Computed values

α-cristobalite SiO2(101) with 4.9 single silanols per nm², reaction O-WF5* + HCOOH → O-WF4(O2CH)* + HF (co-reactant's ligand exchange; following O-H* + WF6 → O-WF5* + HF; the grafted W is bonded to one O of the surface), 1.63 nm² cell by rev-vdW-DF2//r2SCAN+rVV10 (remark: r2SCAN+rVV10 missed its lab check on barriers; a higher saddle may lie on the way) => forward barrier from the adsorbed state 1.10 eV, energy of the activated complex with the isolated reactants taken as zero 0.32 eV, reverse barrier from the adsorbed products 0.48 eV, overall energy barrier including desorption (largest rise from any state to a subsequent one) 1.15 eV
otherwise H-terminated Ge(110), reaction Si2H5* + H* → SiH2* + SiH4(g) (elimination from an adsorbed fragment; the group's SiH3 leaves with the other site's H) at two bonded surface atoms (Ge-Si2H5 and Ge-H), A = 1.36 nm² per surface cell by RPBE//r2SCAN+rVV10 (remark: not checked against measurements) => Ea 2.03 eV